## low-density amorphous InGaZnO4 (4.75 g/cm³), H atom (neighbours Ga at 1.82 Å (which has 3 O); nearest O at 2.50 and 2.68 Å; H at 0.884 Å) at an O vacancy holding two H (charge +1; as H2; the missing O was bonded to 2 In, 1 Ga and 1 Zn; nearest metals Zn at 2.2 Å, Ga at 2.3 Å, In at 2.6 Å, In at 2.6 Å and Ga at 3.2 Å)
DFT-r2SCAN results
remark: not checked against measurements; a learned potential made the glass; this form is never the stable one in HSE06
¹H isotropic hyperfine parameter a: 62 MHz
smallest-magnitude principal value of the ¹H hyperfine tensor: 40.0 MHz
principal ¹H hyperfine coupling constant of intermediate magnitude: 41.0 MHz
largest-magnitude principal value of the ¹H hyperfine tensor: 103 MHz

## Ga-Zn-O in the amorphous phase (Ga:Zn at. ratio 5:1), H atom (neighbours Ga at 1.67 Å (which has 4 O), Ga at 1.94 Å (4 O); nearest O at 2.43 and 2.52 Å) at an O vacancy holding two H (charge +1; as one H on metal and a hydroxyl; the missing O was bonded to 3 Ga; nearest metals Ga at 1.8 Å, Ga at 1.9 Å, Ga at 2.3 Å, Zn at 2.8 Å and Ga at 3.0 Å)
LAK on r²SCAN geometries results
remark: not checked against measurements; a learned potential made the glass; this form is never the stable one in HSE06
¹H isotropic hyperfine parameter a: 19.4 MHz
smallest-magnitude principal value of the ¹H hyperfine tensor: 16.4 MHz
principal ¹H hyperfine coupling constant of intermediate magnitude: 17.2 MHz
largest-magnitude principal value of the ¹H hyperfine tensor: 24.6 MHz

## Ga-Zn-O in the amorphous phase (Ga:Zn at. ratio 1:1), H atom (neighbours Zn at 1.69 Å (which has 3 O), Zn at 1.69 Å (3 O); nearest O at 2.68 and 2.79 Å) at an O vacancy holding one H (charge 0; as H on metal; the missing O was bonded to 2 Ga and 2 Zn; nearest metals Zn at 1.9 Å, Zn at 2.0 Å, Ga at 2.4 Å, Ga at 2.4 Å and Zn at 3.1 Å)
LAK on r²SCAN geometries results
remark: not checked against measurements; a learned potential made the glass; this form is never the stable one in HSE06
¹H isotropic hyperfine parameter a: 9 MHz
smallest-magnitude principal value of the ¹H hyperfine tensor: 7.8 MHz
principal ¹H hyperfine coupling constant of intermediate magnitude: 8.3 MHz
largest-magnitude principal value of the ¹H hyperfine tensor: 10.9 MHz